Calculated properties

r2SCAN with HSE06 band edges run on tetragonal MgF2, As_Mg (remark: the host's gap may be too narrow) finished: transition level above valence band (+1/0) = 6.08 eV, transition level below conduction band (+1/0) = 3.38 eV, transition level above valence band (0/-1) = 7.51 eV, transition level below conduction band (0/-1) = 1.95 eV, transition level above valence band (-1/-2) = 8.14 eV, transition level below conduction band (-1/-2) = 1.33 eV
r2SCAN+rVV10 + spin-orbit coupling run on N_Te point defect in suspended monolayer 2H-MoTe2 (remark: such values missed their lab check) finished: transition level above valence band (+1/0) = -0.22 eV, transition level below conduction band (+1/0) = 1.26 eV, transition level relative to the vacuum level (+1/0) = -5.17 eV, transition level above valence band (0/-1) = 0.49 eV, transition level below conduction band (0/-1) = 0.54 eV, transition level relative to the vacuum level (0/-1) = -4.45 eV
HSEsol run on rutile SnO2 (P42/mnm), Y on Sn's site, in its lowest form at each charge (remark: not checked against measurements) finished: transition level above valence band (+1/0) = 0.23 eV, pressure coefficient of the transition level's height above the valence band (+1/0) = -2 meV/GPa, pressure coefficient of the transition level's depth below the conduction band (+1/0) = 55 meV/GPa
G₀W₀@r2SCAN + r2SCAN relaxation energies run on normal spinel MgAl2O4, Ge_Mg (remark: the host's gap may be too narrow; not converged with the cell's size; not checked against measurements) finished: transition level above valence band (+2/0) = 5.36 eV
r²SCAN run on zinc-blende ZnS (F-43m), Cu on Zn's site, in its lowest form at each charge (remark: not checked against measurements) finished: transition level above valence band (0/-1) = 0.72 eV, pressure coefficient of the transition level's height above the valence band (0/-1) = -10 meV/GPa, pressure coefficient of the transition level's depth below the conduction band (0/-1) = 68 meV/GPa; vs experiment: ZnS (zinc blende, F-43m): defect level above the valence band 1.2 eV (for Cu, acceptor)
HSE run on Ga-substitutional Zn in freestanding ML GaS (remark: such values missed their lab check) finished: transition level above valence band (+1/0) = 0.88 eV, transition level below conduction band (+1/0) = 2.36 eV, transition level relative to the vacuum level (+1/0) = -5.89 eV, transition level above valence band (0/-1) = 1.27 eV, transition level below conduction band (0/-1) = 1.97 eV, transition level relative to the vacuum level (0/-1) = -5.50 eV
HSE run on an adatom of Cl on free-standing monolayer SnSe (puckered) (remark: such values missed their lab check) finished: transition level above valence band (+1/-1) = 0.43 eV, transition level below conduction band (+1/-1) = 1.17 eV, transition level relative to the vacuum level (+1/-1) = -4.34 eV
r2SCAN+rVV10 + spin-orbit coupling run on substitutional Zr on the W site next to S vacancy in freestanding 2H-WS2 monolayer (remark: such values missed their lab check) finished: transition level above valence band (0/-1) = 0.51 eV, transition level below conduction band (0/-1) = 1.20 eV, transition level relative to the vacuum level (0/-1) = -5.21 eV, transition level above valence band (-1/-2) = 1.48 eV, transition level below conduction band (-1/-2) = 0.23 eV, transition level relative to the vacuum level (-1/-2) = -4.24 eV
HSE run on HfZrO4 (P2_1), Ge_Zr, ordered phase of the alloy (remark: the host's gap may be too narrow) finished: transition level above valence band (0/-2) = 3.90 eV, transition level below conduction band (0/-2) = 1.85 eV
HSE run on FeSi-type RuSi (P213), interstitial Zn (remark: an unsure finite-size correction; a lower state may be missing; spin-orbit coupling matters here, and is left out; a less sure level; a charge may not be stable; this method missed its lab check) finished: transition level above valence band (+2/+1) = 0.38 eV, transition level below conduction band (+2/+1) = 0.38 eV, transition level above valence band (+1/0) = 0.45 eV, transition level below conduction band (+1/0) = 0.30 eV
HISS run on diamond-cubic Ge (Fd-3m), Sb on Ge's site next to a vacancy of Ge, net spin 1 μB at charge 0 and 2 μB at charge -1 (remark: the spin is unsure; this method missed its lab check) finished: transition level above valence band (0/-1) = 0.31 eV, transition level below conduction band (0/-1) = 0.76 eV
dielectric-dependent range-separated hybrid r2SCAN run on V_Mo+H_ad defect complex in freestanding 2H-MoS2 (monolayer) (remark: such values missed their lab check) finished: transition level above valence band (+1/0) = 0.72 eV, transition level below conduction band (+1/0) = 2.04 eV, transition level relative to the vacuum level (+1/0) = -5.94 eV, transition level above valence band (0/-1) = 1.60 eV, transition level below conduction band (0/-1) = 1.16 eV, transition level relative to the vacuum level (0/-1) = -5.06 eV
HSE06 + a hydrogenic model with r2SCAN's band mass run on ZnInGaO4 (R3m), Ti_Zn (remark: less sure for a partly filled d or f shell; the host's gap may be too narrow; this method missed its lab check) finished: transition level above valence band (+2/+1) = 2.93 eV, transition level below conduction band (+2/+1) = 0.11 eV, transition level above valence band (+1/0) = 3.01 eV, transition level below conduction band (+1/0) = 0.03 eV
HSE run on monoclinic ZrO2, (N_O–C_O) defect complex, ground-state structure at each charge state q (remark: its two charges lie on unlike sites or axes; not checked against measurements) finished: transition level above valence band (+2/+1) = 3.20 eV, pressure coefficient of the transition level's height above the valence band (+2/+1) = -7 meV/GPa, pressure coefficient of the transition level's depth below the conduction band (+2/+1) = 4 meV/GPa
r2SCAN with HSE06 band edges + a polaron self-interaction correction run on zinc-blende AlAs, P_i (remark: a lower state may be missing; may be too deep; a charge may not be stable) finished: transition level above valence band (0/-1) = 1.11 eV, transition level below conduction band (0/-1) = 0.98 eV
HSE run on 2H-AlN, Sr_Al, ground-state structure at each charge state q (remark: not checked against measurements) finished: transition level above valence band (0/-1) = 1.30 eV, pressure coefficient of the transition level's height above the valence band (0/-1) = 5 meV/GPa, pressure coefficient of the transition level's depth below the conduction band (0/-1) = 39 meV/GPa